clean Co(0001) surface, Si atom (bonded to 3 Co of the surface) of reacted SiI4 (split into Si (on Co) and 4 × I (on Co)), 1.19 nm⁻² coverage | r2SCAN+rVV10 (remark: other products may be lower) | shortest adsorbate–surface Si–Co distance: 2.25 angstrom | d_max(Si–Co_surf): 2.34 angstrom | height above the topmost non-hydrogen atom of the adsorbate-free surface: 1.9 angstrom